First-principles data

| compound | system | functional | remark | change in vacuum level on surface modification, aligned to the potential in the slab interior [eV] |
|---|---|---|---|---|
| α-quartz SiO₂(0001) surface bearing 9.7 F/nm², after uptake of 1.4 HF/nm² | in-plane supercell area: 1.44 nm2 | r²SCAN+rVV10 | a rebuilt layer, which a real surface needn't reach | -0.19 |
| SrO-terminated, hydroxylated and reconstructed tetragonal SrTiO₃(001) surface with two-Sr-bridging OH and lattice OH, after uptake of 6.6 HCl per nm² | in-plane supercell area: 1.21 nm2 | r²SCAN+rVV10 | a rebuilt layer, which a real surface needn't reach | 2.10 |
| Ge(111) with top-site H termination (one H per top Ge atom) and 4.8 Br per nm² substituted for H | in-plane supercell area: 1.25 nm2 | HSE06//r²SCAN+rVV10 | r2SCAN+rVV10 missed its lab check on level shifts | 1.17 |
| OH/H-terminated GaN(10-10) (OH on every top Ga, H on every top N) with 1.0 OH nm⁻² exchanged for F | in-plane supercell area: 0.99 nm2 | RPBE//r²SCAN+rVV10 | - | 0.21 |
| initially bare Si(111), with adatoms and rest atoms (2×2), after adsorbing 3.9 HF per nm² | 1.53 nm² cell | rev-vdW-DF2//r²SCAN+rVV10 | a rebuilt layer, which a real surface needn't reach; r2SCAN+rVV10 missed its lab check on level shifts | 0.55 |
| initially bare α-Al2O3(0001), after replacing 2.9 O per nm² by S | 1.37 nm² cell | rev-vdW-DF2//r²SCAN+rVV10 | a rebuilt layer, which a real surface needn't reach | 2.19 |
| initially bare rutile TiO₂(110) surface at HBr coverage of 3.5 nm⁻² | in-plane supercell area: 1.15 nm2 | rev-vdW-DF2//r²SCAN+rVV10 | a rebuilt layer, which a real surface needn't reach; sensitive to the slab's thickness | 0.43 |
| NH₂/NH-terminated β-Si₃N₄(10-10) (4.5/4.5 per nm²) after swapping 3.0 NH₂ per nm² for Br | in-plane supercell area: 1.32 nm2 | RPBE//r²SCAN+rVV10 | - | 1.11 |